Computed values

An O atom (bonded to 3 Ga at 1.80 to 2.01 Å) (the lower in coupling of 2 such) in gallium zinc oxide (amorphous, 5 Ga per 1 Zn) (undefected host, quenched structure no. 6) was studied in DFT (r2SCAN) (remark: such values missed their lab check; a learned potential made the glass), where its NQCC C_Q for ¹⁷O equals 4.25 MHz and its EFG asymmetry parameter η equals 0.59.